With rVV10, we obtain for C10H12O8 [P-1, no. 2] (at 1 GPa) (remark: doubtful) a conduction-band effective mass of 4.48 m_0.

With LDA, we obtain for MgGeO2 [I4mm, no. 107] a conduction-band effective mass of 0.64 m_0.

With LDA, we obtain for C14H12N2S4 [P-1] (remark: doubtful) a conduction-band effective mass of 2.40 m_0.

With r2SCAN, we obtain for C4H10Cl2N10Zn [C2/c, no. 15] (at 8 GPa) (remark: doubtful) a conduction-band effective mass of 6.74 m_0.